Ba4PdCuZn2 [P-6m2], Mg substituting for Zn (next to 3 Pd), 1 in 8 by PBEsol => density of states within about 0.4 eV of the Fermi energy 0.850 states/eV per atom
MgNb₂Ir₂ (100) surface [P4/mbm], t_film = 7.6 Å by HSE06 => theoretical band gap 0.00 eV
CaLa₂Zn (110) surface [P4mm], t_film = 7.7 Å by r2SCAN => mean distance to the closest neighbouring atom 3.170 Å, film thickness t from the outermost nuclear positions 5.196 Å, minimum interatomic distance 3.038 Å
NaCdAs [Pnma], substitutional Sn impurity at the As site (Sn_As), doped with 12.5% tin by optB86b-vdW => theoretical energy gap between occupied and unoccupied states 0.000 eV
SrNiF6 [R-3m], (11-20) surface, 7.1 Å film by PBEsol+U => IP 8.99 eV
YScCu [P31m], neutral Y vacancy (V_Y), periodic cell with 27 atoms by r2SCAN+D3(BJ) => density of states within about 0.4 eV of the Fermi energy 0.834 states/eV per atom
Sr₃Lu₄O₉ [R32] by DD-r2SCANH => theoretical band gap 5.67 eV
MgZnRhO4 [Imma], B substituting for Zn, 1 in 4 by r2SCAN => energy of substitution -1.53 eV
SrPb₃Ti₄O₁₂ [Amm2] by AM05 => theoretical maximum bandgap in the neighbourhood of the Fermi energy 1.952 eV, theoretical energy gap between occupied and unoccupied states 1.952 eV
Ca₂AuGa (110) surface [P4/mmm], t_film = 10.1 Å by PBEsol => vacuum work function 3.02 eV
YSc₂Cu (110) surface [Cmcm], t_film = 12.7 Å by HSE06 => vacuum work function 3.36 eV
Sc5Co2 [C2/c], (001) surface, 9.5 Å film by PBEsol => surface energy γ 1.52 J/m²
CdAl₄P₄Se [R3m], neutral Al self-interstitial (Alᵢ), pure-element reservoirs, 40-atom supercell by rev-vdW-DF2 (remark: doubtful: it includes the strain energy of another functional's geometry) => E_form 3.23 eV
Ge₃N₄, (0001) surface slab, ~8 Å thick, outermost N replaced by Sb by HSE06 => theoretical minimum direct band gap 1.344 eV
VWRh₄ [P2/m] by r2SCAN => volume 14.0 Å^3/atom
Pd2TlSe3 [P-3m1], Cu substituting for Pd (6-fold site), 1 in 12 by PBEsol (remark: doubtful: it relaxed to a cell whose proportions differ from the given one's by over 8%) => energy of substitution 0.81 eV
Ta8Pt [Fmmm], Ti substituting for Ta (next to 8 Ta), 1 in 32 by r2SCAN => energy of substitution 0.16 eV
tetragonal ZrO₂, substitutional Ir impurity at the Zr site (Ir_Zr), 1 in every 16 substituted by r2SCAN => M_tot per cell 1 Bohr magnetons, maximum local spin moment 0.570 Bohr magnetons
Sc3Sb2S [P-3m1], neutral Sb-on-Sc antisite (next to 6 Sb), 24-atom cell by AM05 => density of states within about 0.4 eV of the Fermi energy 0.355 states/eV per atom
Ba₃Cu₂O₆ (101) surface [I4/mmm], t_film = 3.8 Å by optPBE-vdW (remark: doubtful: it includes the strain energy of another functional's geometry) => surface energy γ 0.81 J/m²
YPd₇ [Fm3̄m], neutral Pd vacancy (V_Pd) (next to 10 Pd and 2 Y), supercell of 32 atoms, under palladium-rich conditions by optPBE-vdW (remark: doubtful: it includes the strain energy of another functional's geometry) => E_form 1.03 eV
La₉Ru₄In₅ [I4/mmm], substitutional Mg impurity at the In site (Mg_In) (8-fold site), 1 in every 10 substituted by r2SCAN+SOC => density of states within about 0.4 eV of the Fermi energy 0.744 states/eV per atom
Cu₄C₄N₄TeSeS₂ [Cm] by evGW0@r2SCAN => theoretical band gap 3.05 eV
In₅Al₃As₈ [R3m], substitutional Si impurity at the Al site (Si_Al) (site 1 of 3), 1 in every 9 substituted by HSE06 (remark: doubtful) => M_tot per cell 0.000 Bohr magnetons, maximum local spin moment 0.000 Bohr magnetons
CrO₂ [Pnma] by PBEsol => density of states within about 0.4 eV of the Fermi energy 0.394 states/eV per atom, spin polarization near the Fermi level 99.84 %, maximum local spin moment 2.054 Bohr magnetons
Zr₃TaN [Pm3̄m] by r2SCAN => volume 18.1 Å^3/atom
LaYO₄ (010) surface [Cm], t_film = 7.9 Å by PBEsol => surface energy γ 1.07 J/m²
YAuO [P4/nmm], substitutional Ta impurity at the Y site (Ta_Y), 1 in every 8 substituted by N12 => energy of substitution 3.09 eV
SrPdTe [P6̄m2], neutral Te vacancy (V_Te) (site 2 of 2), pure-element reservoirs, 36-atom supercell by r2SCAN => E_form 3.36 eV
Li₂PbGeSe₄ (100) surface [I4̄2m], t_film = 10.3 Å by revTPSS => IP 5.90 eV
Pd₃Bi₂S₂ [I2₁3], neutral Bi vacancy (V_Bi), pure-element reservoirs, 28-atom supercell by PBEsol => E_form 1.22 eV
HfZr₂TiS₈ [Pm], 2D sheet, number of layers: 1 by HSE06+D3 => theoretical minimum direct band gap 1.577 eV